Computed values

formula, case, theory, remark, CBM depth below vacuum [eV]
ordered TiS1.5Se0.5, two-dimensional crystal, PBE, doubtful, 5.9